Simulation summary

| compound | system | method | shortest hydrogen-rhodium distance [Å] | Bader charge on the hydrogen solute [e] | solute-induced expansion normal to the boundary (relative to the clean boundary) [Å] |
|---|---|---|---|---|---|
| H impurity at the fcc Rh Σ9 (221)[1$\bar{1}$0] symmetric tilt GB | interstitial occupancy, solute areal density of 4.62×10¹⁴ cm⁻² | r2SCAN | 1.83 | -0.10 | 0.08 |